First-principles data

When near-interface regular In–O bond, a-SiO₂ on a-InGaZnO₄ (1.8 Å into the amorphous InGaZnO4 from interface 1, total charge 0, reaction: among the atoms of In-O + HF, a step that breaks In-O, In-O, Zn-O, Zn-F, Zn-O and O-H and forms In-O, In-F, Zn-O, Zn-O and O-H) is calculated with RPBE (remark: one path at one site in one model; may include a change elsewhere in the stack; not checked against measurements), the initial-state energy on the reaction path, measured from the bare neutral site and isolated HF is 0.65 eV and the ΔEFS vs. neutral site + HF(g) is 0.44 eV. When near-interface regular In–O bond, a-Al₂O₃ on a-InGaZnO₄ (3.3 Å into the amorphous InGaZnO4 from interface 2, total charge 0, reaction: In-O + HF → In-F + H-O) is calculated with HISS (remark: one path at one site in one model; the start was held apart, and is no minimum; the start is hardly a minimum; the path dips below its start; not checked against measurements), the initial-state energy on the reaction path, measured from the bare neutral site and isolated HF is 0.13 eV. We ran HSE06 on a regular Al-O bond near the interface of Al2O3 on Ga-terminated GaAs(001) (1.2 Å into the amorphous Al2O3 from interface 1, the upper cation-terminated (001) face of GaAs against Al2O3, total charge 0, reaction: Al-O + HF → Al-F + H-O) (remark: one path at one site in one model; the bonds that change differ from those named; may include a change elsewhere in the stack; the start is hardly a minimum; not checked against measurements) and found that its initial-state energy on the reaction path, measured from the bare neutral site and isolated HF is 0.87 eV.